Compound, System, Method, Remark, Initial-state La 3d core-level binding energy shift relative to the pristine crystal for an atom 2.0 Å from the defect center [eV], "La 3d ΔBE (initial state, defective minus perfect crystal, 2-atom average at 2.5 Å from the defect center) [eV]", Initial-state La 3d core-level binding energy shift relative to the pristine crystal for an atom 4.4 Å from the defect center [eV], "La 3d ΔBE (initial state, defective minus perfect crystal, 2-atom average at 4.5 Å from the defect center) [eV]", Initial-state La 3d core-level binding energy shift relative to the pristine crystal for an atom 4.7 Å from the defect center [eV], Initial-state La 3d core-level binding energy shift relative to the pristine crystal for an atom 6.3 Å from the defect center [eV]
hexagonal lanthanum(III) oxide, "aluminum on the lanthanum site paired with interstitial hydrogen (Al_La–H_i), charge state -1", DFT (r2SCAN), "such values missed their lab check, which had only other elements", 0.02, 0.13, 0.09, -0.19, 0.11, -0.15